At the DD-PBE0 on HSE06 geometries level, Lu on Hf's site in HfO2 (space group Pca21) (charge +1, spin 1, about C1 symmetry, nucleus: O with 3 Hf at 2.05 to 2.29 Å, 2.36 Å from the atom with the most spin) (remark: a lower, rearranged state exists; the electron may be partly the host's own) shows a ¹⁷O Fermi contact term of -18.2 MHz, a uniaxial hyperfine constant b of the oxygen-17 nucleus (A∥ = a + 2b) of -24.4 MHz, a CQ(¹⁷O) of -5.07 MHz and a ∫(ρ↑ − ρ↓) dV over the atom's Voronoi cell of 0.300 electrons.